DFT results

compound, space group, theory, V/N [Å³ per atom]
tetragonal Tl₂Na₂OBr₂, I4/mmm, rev-vdW-DF2, 26.8